DFT results

* Ge2NbTi(100) slab in Cmmm, 3.6 Å slab: LDA (remark: doubtful: it includes the strain energy of another functional's geometry) surface energy 2.18 J/m2
* ScVSi4, (110) film, about 8 Å thick (on the ordered crystal's own axes), with Mg for the outermost Sc: PBEsol (remark: doubtful: the cells may differ in a second way, such as a distortion that only some of them made, so their differences needn't come from the stated change) work function 4.40 eV